Computed values

formula; functional; remark; log10 of the forward rate constant in s⁻¹ (200 °C); log10 of the forward rate constant in s⁻¹ (300 °C); log10 of the forward rate constant in s⁻¹ (400 °C); log10 of the backward rate constant in s⁻¹ (300 °C, per site at unit coverages); log10 of the reaction probability per collision from the gas (300 °C)
reaction Ru(C2H5)Cp(CO)2* → Ru(CH3CH)Cp(CO)2* + H* on Ru(0001); harmonic transition-state theory on optB88-vdW//rev-vdW-DF2; the same calculation in rev-vdW-DF2 missed its lab check on barriers; 10.8; 11.2; 11.5; 6.2; 0.0